Simulation summary

r²SCAN+rVV10 predicts that the band of the antisymmetric C-H stretch of CH2 bonded to C and N (mixed with the antisymmetric C-H stretch of CH3 bonded to N; the higher in wavenumber of 2 such; one mode per cell) at the reacting site after the step O-H* + Hf(NEtMe)4 → O-Hf(NEtMe)3* + HNEtMe on (2×1)-reconstructed Si(100) surface with each dimer capped by one OH and one H and all OH on the same side of the row (cell area 1.2 nm²) (remark: the product may have lower forms) has an avg. bond length (stretching bonds) of 1.100 angstrom, a longitudinal Cartesian force constant between the bonded atoms of 27.7 eV/Å² and a proportion of the band due to the named motion of 73 %.